At the ωB97M-V/C-PCM//B3LYP-D4 level, the reaction of W(O)2(OH)(OW(O)2(OH)) with HCl in water to yield W(O)2Cl(OH) and W(O)2(OH)2 (purely implicit solvation in pure water, undissociated molecules at 1 M) (remark: checked against only a few measurements) shows a G(products) − G(reactants) at 25 °C of -10.2 kJ/mol.
At the DLPNO-CCSD(T)/CBS//B3LYP-D4 plus ωB97M-V/SMD solvation level, the aqueous reaction Si(CH3)2(OCH3)(CH2OC(O)(C(CH3)(=CH2))) + H2O → Si(OH)(CH3)2(CH2OC(O)(C(CH3)(=CH2))) + CH3OH (purely implicit solvation in pure water, undissociated molecules at 1 M) (remark: checked against only a few measurements) shows a G(products) − G(reactants) at 25 °C of -9.4 kJ/mol.
According to LC-ωPBE-D3(BJ)/SMD//B3LYP-D4, the aqueous-phase reaction between SiF(NH2)3 and H2O forming NH3 and SiF(OH)(NH2)2 (purely implicit solvation in pure water, undissociated molecules at 1 M) (remark: checked against only a few measurements) has a G(products) − G(reactants) at 25 °C of -44.5 kJ/mol.
At the ωB97M-V/C-PCM//B3LYP-D4 level, the aqueous reaction HCl + Si(OH)3(N(SiH3)2) → SiCl(OH)3 + SiH3(NHSiH3) (undissociated molecules at 1 mol/L in pure water, no explicit solvent) (remark: checked against only a few measurements) shows a G(products) − G(reactants) at 25 °C of -26.8 kJ/mol.
According to PBE0-D3(BJ)/SMD//B3LYP-D4, the aqueous-phase reaction between HF and Si(GeH3)(SiH3)2(SiH2OH) forming SiH2F(OH) and SiH(GeH3)(SiH3)2 (purely implicit solvation in pure water, undissociated molecules at 1 M) (remark: checked against only a few measurements; the continuum hydrates HF too weakly) has a G(products) − G(reactants) at 25 °C of -113.3 kJ/mol.
According to DLPNO-CCSD(T)/CBS//B3LYP-D4 plus ωB97M-V/SMD solvation, the aqueous-phase reaction between HBr and In(OH)2(PH2)(H2O) forming PH3 and InBr(OH)2(H2O) (purely implicit solvation in pure water, undissociated molecules at 1 M) (remark: checked against only a few measurements) has a G(products) − G(reactants) at 25 °C of -80.4 kJ/mol.
According to r2SCAN-D4/SMD//B3LYP-D4, the aqueous reaction HCl + SiF3(N(SiH3)2) → SiF3Cl + SiH3(NHSiH3) (undissociated molecules at 1 mol/L in pure water, no explicit solvent) (remark: checked against only a few measurements) has a G(products) − G(reactants) at 25 °C of -10.4 kJ/mol.
According to r2SCAN-D4/SMD//B3LYP-D4, CH3COOH(aq) + Si(OH)(OSiH3)3(aq) → Si(OSiH3)3(OC(O)(CH3))(aq) + H2O(aq) (purely implicit solvation in pure water, undissociated molecules at 1 M) (remark: checked against only a few measurements) has a G(products) − G(reactants) at 25 °C of 23.1 kJ/mol.